compound & symmetry & theory & result \\
\hline
TiHg2Cd & P4/mmm & r²SCAN & bare plasma frequency ω_pl 5.39 eV; root mean square (RMS) electron velocity on the Fermi surface 6.50 ×10⁵ m/s; λ × ρ_0 12.5 ×10⁻¹⁶ Ω m²; ħω_p,min 5.17 eV; plasma frequency along the direction where it is highest 5.81 eV; figure of merit ρλ along the optimal transport axis 10.9 ×10⁻¹⁶ Ω m² \\
Zr-Pd-Pt compound ZrPdPt2 & P4/mmm, #123 & r²SCAN & Fermi-level DOS projected onto Zr 4d orbitals (per eV per Zr atom) 0.23; Fermi-level DOS projected onto Pd 4d orbitals (per eV per Pd atom) 0.056; Fermi-level DOS projected onto Pt 5d orbitals (per eV per Pt atom) 0.030 \\
Rh-Cu-Au compound Rh4Cu15Au & P4/mmm, #123 & r²SCAN & 4d orbital population per Rh atom (occupied states) 8.6; band center ε_4d − E_F of occupied Rh states -2.18 eV; 3d orbital population per Cu atom (occupied states) 9.8; band center ε_3d − E_F of occupied Cu states -2.62 eV; 5d orbital population per Au atom (occupied states) 9.7; band center ε_5d − E_F of occupied Au states -5.15 eV \\
lithium palladium fluoride (Li2PdF5) & Cmcm, #63 & r²SCAN & a-axis hole mass m_h,a 0.33 m₀; hole eff. mass (c direction) 12 m₀ \\